We ran r2SCAN+rVV10 with HSE06 band edges on a film of cubic GaSb(110) on cubic PbSe(110) and found that its VBO (GaSb − PbSe) is 0.634 eV and its CBO (GaSb − PbSe) is 0.938 eV.

We ran r2SCAN+rVV10 with HSE06 band edges on Imma Zn2SnO4(010) [spinel (110)] on P-4m2 AlInAs2(112) [zincblende (110)] and found that its VBO (Zn2SnO4 − AlInAs2) is -2.09 eV and its CBO (Zn2SnO4 − AlInAs2) is -0.673 eV.